When a free-standing (100) film of 6 cation layers cut from antipolar orthorhombic (Pbca) HfO2 (indexed on a 10.0 × 5.2 × 5.0 Å cell, at -1.5% biaxial strain, bare) is calculated with r2SCAN+rVV10 (remark: not checked against measurements; it may have no barrier to the lower form; only metastable), the tensile (+) or compressive (−) surface stress along the cell's 4.97 Å axis is 1.24 N/m, the surface stress perpendicular to the 4.97 Å cell edge (tensile positive) is 3.25 N/m and the unsigned shear surface stress along the cell's 4.97 Å side is 1.82 N/m.